triclinic calcium manganese iridium oxide (Ca3Mn2Ir2O12) (P1, #1) by r2SCAN+U -> elastic constant (C44) 92.3 GPa, elastic constant (C55) 79.4 GPa, elastic constant (C66) 75.2 GPa, elastic constant (C14) -2.0 GPa, elastic constant (C15) -4.5 GPa, elastic constant (C16) 14.3 GPa
hexagonal tantalum rhenium silicide (TaReSi) (P-62m, #189) by r²SCAN -> elastic constant (C11) 453 GPa, elastic constant (C12) 187 GPa, elastic constant (C13) 223 GPa, elastic constant (C33) 332 GPa, elastic constant (C44) 167 GPa
orthorhombic IrAsS (Pmn21, #31) by r²SCAN -> elastic constant (C11) 306 GPa, elastic constant (C12) 139 GPa, elastic constant (C13) 76.0 GPa, elastic constant (C22) 263 GPa, elastic constant (C23) 83.6 GPa, elastic constant (C33) 393 GPa
AgGa7 (Fm-3m) by r²SCAN -> elastic constant (C11) 79.2 GPa, elastic constant (C12) 58.3 GPa, elastic constant (C44) 8.8 GPa
triclinic C10H16Ag2I4N4 (P-1, #2) by r2SCAN+rVV10 -> elastic constant (C11) 27.3 GPa, elastic constant (C12) 7.6 GPa, elastic constant (C13) 9.3 GPa, elastic constant (C22) 20.3 GPa, elastic constant (C23) 8.0 GPa, elastic constant (C33) 29.2 GPa
monoclinic Gd3SbO3 (C2/m, #12) by r²SCAN -> elastic constant (C44) 43.4 GPa, elastic constant (C55) 48.4 GPa, elastic constant (C66) 44.2 GPa, elastic constant (C15) 5.0 GPa, elastic constant (C25) 2.9 GPa, elastic constant (C35) -7.8 GPa
orthorhombic yttrium bismuth tin oxide (YBiSn2O7) (Imma, #74) by r²SCAN -> elastic constant (C44) 84.2 GPa, elastic constant (C55) 89.5 GPa, elastic constant (C66) 96.1 GPa
triclinic BaIn(BF4)F2 (P1, #1) by r²SCAN -> elastic constant (C45) -0.7 GPa, elastic constant (C46) -1.5 GPa, elastic constant (C56) 2.6 GPa